First-principles data

[DFT-PBE] YCd4SbS3O [Pmmm] (remark: doubtful: the cell and its end members may not have kept one structure): enthalpy of mixing ΔH_mix from the P4/mmm end members YCd4SbO4 and YCd4SbS4 = 47.41 meV/atom